Simulation summary

| Formula | Space group | System | experimental value | Method | Remark | Result |
|---|---|---|---|---|---|---|
| Ga₁₀SbP₇As₂ | Pm | - | - | PET-MAD-S 1.6 (machine-learned potential) | - | bulk modulus B0 71 GPa |
| W₂SeTe₃ | P3m1 | neutral point defect Wᵢ, 24-atom supercell, elemental reference states | - | LDA | doubtful: it includes the strain energy of another functional's geometry | E_form 3.66 eV |
| SnGe2S3 | P3m1 | neutral Ge vacancy (site 1 of 2), 24-atom cell, from the pure elements | - | PBEsol | - | E_form 0.45 eV |
| TiZrSe₄ | P2/m | point defect La_Zr, biaxial ε∥ = +2.4% on (100), doping level 1/4 | - | PBE+D3(BJ) | - | lattice constant a 5.856 Å; lattice parameter b 3.700 Å; c-axis lattice parameter 6.415 Å; mean dopant-site bond length (CN = 6) 2.893 Å; relative variation of the volume per atom -0.092 % |
| cubic BaZrO3 | Pm-3m | As substituting for O, 4.17% As | undoped BaZrO3 (cubic perovskite, Pm-3m): band gap = 5.33 eV | BLYP | - | calculated max. energy gap near EF 1.541 eV; calculated HOMO-LUMO energy gap ΔEHL 0.128 eV |
| Al₃InN₄ | P3m1 | (112̄0) slab, 4.8 Å thin film | - | PET-OMAD-S (machine-learned potential) | - | specific surface energy 1.92 J/m^2 |
| InTe | I4/mcm | (101) slab, 10.8 Å thin film | - | PBEsol | - | work function Φ 4.24 eV |
| AuAgTe4 | P2/c | neutral H interstitial, 24-atom cell | - | PBEsol | - | largest displacement of a host atom 0.337 Å |
| Co3Fe2Ni | Pmm2 | (110) surface, 4.0 Å film | - | PBEsol | - | magnetization M 1.87 μ_B/atom |
| AlGa₂P₂Sb | P3m1 | (112̄0) slab, 6.1 Å thin film | - | PET-MAD-S 1.6+D3(BJ) (machine-learned potential) | - | specific surface energy 0.83 J/m^2 |
| GaInSe₂ | R3m | - | - | PET-OMAD-S+D3(BJ) (machine-learned potential) | - | modulus of rigidity (Hill average) 19.96 GPa; VRH Young's modulus 50.48 GPa; elastic stiffness constant C11 79.86 GPa; elastic stiffness constant C12 28.31 GPa; elastic stiffness constant C13 16.25 GPa; elastic stiffness constant C33 51.24 GPa |
| Ge₃Si | R3̄m | neutral point defect Vac_Ge (site 3 of 3), 32-atom supercell, Si-rich conditions | - | r2SCAN | doubtful: it includes the strain energy of another functional's geometry | E_form 2.89 eV |
| Al₆As₃PSb₂ | C2 | - | - | PET-OMat-S (machine-learned potential) | - | bulk modulus B0 62 GPa |
| CoFeB₂ | Pmn2₁ | (100) slab, 6.0 Å thin film | - | PBEsol | - | density of states within about 0.2 eV of the Fermi energy 0.647 states/eV per atom; DOS spin polarization near EF -61.23 %; highest spin moment of any atom 1.817 Bohr magnetons |
| GaAlBAs3 | P3m1 | (11-20) surface, 5.8 Å film | - | r2SCAN | - | specific surface energy 0.61 J/m^2 |
| TaS2 | - | sheet | - | PBE | doubtful | density of states within about 0.4 eV of the Fermi energy 0.606 states/eV per atom |
| ScInN₂ | Cm | neutral point defect Vac_N (site 3 of 6), 36-atom supercell, elemental reference states | - | PBEsol | - | E_form 2.42 eV |
| Hf₂GeSiO₈ | I4̄ | - | - | PBEsol | - | crystal density 8.184 g/cc; average nearest-neighbor distance 1.786 Å; lattice constant a 4.779 Å; c-axis lattice parameter 10.41 Å; mean Hf–neighbor distance (8 nearest neighbors) 2.178 Å |
| HfSTe | P6̄m2 | neutral point defect Vac_Te, 24-atom host supercell | - | PBE+D3(BJ) | - | average outward breathing displacement of the defect's nearest neighbours 0.266 Å; largest displacement of a host atom 0.468 Å |
| Ga₅P₂As₃ | R3m | (112̄0) slab, 7.9 Å thin film | - | MACE-MPA-0 (machine-learned potential) | - | specific surface energy 0.60 J/m^2 |
| sinoite (Si₂N₂O) | - | point defect B_Si, site fraction 1/12 | - | PET-OMat-S (machine-learned potential) | - | ΔE_sub 2.01 eV |
| GaB3P4 | P-43m | - | - | PBEsol | - | atomic volume 13.5 Å³ per atom |
| Zn₃MgO₄ | P3m1 | (112̄0) slab, 6.5 Å thin film | - | PBEsol | - | specific surface energy 1.14 J/m^2 |
| PtSnSSe₃ | P3m1 | neutral point defect Pt_Se (site 3 of 3), 24-atom supercell, elemental reference states | - | r2SCAN | doubtful: it includes the strain energy of another functional's geometry | E_form 0.78 eV |
| Ti₂Cl₃I₂Br | Pm | - | - | PBE+D3(BJ) | - | calculated bandgap energy 0.00 eV |
| TiHfN₂ | P4/mmm | (110) slab, 8.7 Å thin film | - | r2SCAN | - | density of states within about 0.2 eV of the Fermi energy 0.432 states/eV per atom |
| BiSbSeTe₂ | P2₁/m | 2D form, number of layers: 2 | - | PBE+D3(BJ) | - | ionization potential (IP) 4.89 eV |
| In₂CS | R3m | (112̄0) slab, 7.7 Å thin film | - | r2SCAN | - | specific surface energy 0.88 J/m^2 |
| Al₃Ga₂As₄Sb | R3m | point defect Zn_Al (site 1 of 3), site fraction 1/12 | - | PBEsol | - | calculated HOMO-LUMO energy gap ΔEHL 0.000 eV |
| BiPdCe | F4̄3m | (110) slab, 12.1 Å thin film | - | PET-OMat-S (machine-learned potential) | - | specific surface energy 0.73 J/m^2 |
| Cr2TiS4 | C2/m | - | - | r2SCAN | - | calculated bandgap energy 0.00 eV |
| VTa | Cmmm | (100) slab, 9.7 Å thin film | - | PET-OMAD-S (machine-learned potential) | - | specific surface energy 2.65 J/m^2 |